Computed values

Within HSE06@PBE, the (010) surface plane of Al2PN [Cm, no. 8] (10.4 Å film) is found to have a CBM depth below vacuum of 2.83 eV. Within GGA-PBEsol, the (100) surface plane of Mo4W2Nb [I4mm, no. 107] (7.9 Å film) is found to have a N(E) within ~0.2 eV of EF of 1.135 states/eV per atom.